{"formula": "RbCdZrF7", "sg": "Cmcm", "xc": "r2SCAN shifted to the HSE06 gap", "RI (long-wavelength limit)": 1.49, "ε_∞": 2.22, "refractive index n (λ = 589 nm)": 1.50, "static electronic birefringence": 0.010, "birefringence Δn at 589 nm": 0.010, "V_d": 81}
{"formula": "rhombohedral Al2(CN2)3", "sg": "No. 167", "xc": "r2SCAN shifted to the HSE06 gap", "RI (long-wavelength limit)": 1.96, "ε_∞": 3.85, "refractive index n (λ = 589 nm)": 2.01, "static electronic birefringence": 0.737, "birefringence Δn at 589 nm": 0.796, "V_d": 31}
{"formula": "monoclinic K2CdZn2S4 (potassium cadmium zinc sulfide)", "sg": "No. 12", "xc": "r2SCAN shifted to the HSE06 gap", "RI (long-wavelength limit)": 2.16, "ε_∞": 4.67, "refractive index n (λ = 589 nm)": 2.25, "static electronic birefringence": 0.072, "birefringence Δn at 589 nm": 0.086, "V_d": 17}
{"formula": "triclinic KTlRuO4 (potassium thallium ruthenium oxide)", "sg": "No. 2", "xc": "r2SCAN+rVV10 shifted to the HSE06 gap", "RI (long-wavelength limit)": 2.31, "ε_∞": 5.34, "refractive index n (λ = 589 nm)": 2.61, "static electronic birefringence": 0.185, "birefringence Δn at 589 nm": 0.370, "direct optical absorption onset E_onset at 1 μm⁻¹ [eV]": 2.30}
{"formula": "LiCoC4O4", "sg": "P-43m", "xc": "r2SCAN shifted to the HSE06 gap", "RI (long-wavelength limit)": 1.75, "ε_∞": 3.05, "refractive index n (λ = 589 nm)": 1.80, "V_d": 19, "direct optical absorption onset E_onset at 1 μm⁻¹ [eV]": 5.39, "computed absorption edge offset above E_g [eV]": 0.00}
{"formula": "Al2P4S13", "sg": "P-1", "xc": "r2SCAN+rVV10 shifted to the HSE06 gap", "RI (long-wavelength limit)": 2.27, "ε_∞": 5.16, "refractive index n (λ = 589 nm)": 2.37, "static electronic birefringence": 0.195, "birefringence Δn at 589 nm": 0.240, "V_d": 17}
{"formula": "Cu4FeGe2S7", "sg": "C2", "xc": "r2SCAN shifted to the HSE06 gap", "RI (long-wavelength limit)": 2.92, "ε_∞": 8.55, "refractive index n (λ = 589 nm)": 3.88, "static electronic birefringence": 0.066, "birefringence Δn at 589 nm": 0.310, "direct optical absorption onset E_onset at 1 μm⁻¹ [eV]": 1.92}
{"formula": "monoclinic LiAsO3", "sg": "No. 15", "xc": "r2SCAN shifted to the HSE06 gap", "RI (long-wavelength limit)": 1.72, "ε_∞": 2.95, "refractive index n (λ = 589 nm)": 1.74, "static electronic birefringence": 0.055, "birefringence Δn at 589 nm": 0.055, "V_d": 48}
{"formula": "hexagonal AuRhO2 (gold rhodium oxide)", "sg": "No. 194", "xc": "r2SCAN shifted to the HSE06 gap", "RI (long-wavelength limit)": 3.11, "ε_∞": 9.70, "refractive index n (λ = 589 nm)": 3.61, "static electronic birefringence": 0.237, "birefringence Δn at 589 nm": 0.343, "direct optical absorption onset E_onset at 1 μm⁻¹ [eV]": 2.55}
{"formula": "CuMg3O4", "sg": "Cmmm", "xc": "r2SCAN shifted to the HSE06 gap", "RI (long-wavelength limit)": 1.82, "ε_∞": 3.31, "refractive index n (λ = 589 nm)": 1.86, "static electronic birefringence": 0.066, "birefringence Δn at 589 nm": 0.072, "V_d": 24}
{"formula": "Bi3PSe3", "sg": "P21/m", "xc": "r2SCAN+rVV10 shifted to the HSE06 gap", "RI (long-wavelength limit)": 4.70, "ε_∞": 22.1, "refractive index n (λ = 589 nm)": 5.30, "static electronic birefringence": 1.348, "birefringence Δn at 589 nm": 0.624, "direct optical absorption onset E_onset at 1 μm⁻¹ [eV]": 0.92}
{"formula": "monoclinic Cs2Ag2PdBr6 (cesium silver palladium bromide)", "sg": "No. 12", "xc": "r2SCAN+rVV10 shifted to the HSE06 gap", "RI (long-wavelength limit)": 2.01, "ε_∞": 4.04, "refractive index n (λ = 589 nm)": 2.14, "static electronic birefringence": 0.234, "birefringence Δn at 589 nm": 0.343, "direct optical absorption onset E_onset at 1 μm⁻¹ [eV]": 2.70}
{"formula": "monoclinic CaSiO3", "sg": "No. 15", "xc": "r2SCAN shifted to the HSE06 gap", "RI (long-wavelength limit)": 1.66, "ε_∞": 2.74, "refractive index n (λ = 589 nm)": 1.67, "static electronic birefringence": 0.039, "birefringence Δn at 589 nm": 0.040, "V_d": 68, "measured": "CaSiO3 (phase not stated): refractive index 1.62; CaSiO3 (wollastonite, triclinic, P-1): size of the birefringence 0.014 (at 589 nm, natural mineral)"}
{"formula": "trigonal ZnS (zinc sulfide)", "sg": "No. 156", "xc": "r2SCAN shifted to the HSE06 gap", "RI (long-wavelength limit)": 2.28, "ε_∞": 5.21, "refractive index n (λ = 589 nm)": 2.37, "static electronic birefringence": 0.007, "birefringence Δn at 589 nm": 0.009, "V_d": 20, "measured": "ZnS (cubic, F-43m): refractive index 2.35 (at 633 nm, bulk, mean index); ZnS (phase not stated): electronic permittivity 5.2; ZnS (wurtzite, P63mc): size of the birefringence 0.004 (single crystal, at 1400 nm)"}
{"formula": "triclinic C12H18O7", "sg": "No. 2", "xc": "r2SCAN+rVV10 shifted to the HSE06 gap", "RI (long-wavelength limit)": 1.56, "ε_∞": 2.43, "refractive index n (λ = 589 nm)": 1.57, "static electronic birefringence": 0.117, "birefringence Δn at 589 nm": 0.123, "V_d": 63}
{"formula": "monoclinic KHf(CO3)(PO4)", "sg": "No. 4", "xc": "r2SCAN shifted to the HSE06 gap", "RI (long-wavelength limit)": 1.59, "ε_∞": 2.52, "refractive index n (λ = 589 nm)": 1.60, "static electronic birefringence": 0.096, "birefringence Δn at 589 nm": 0.101, "V_d": 60}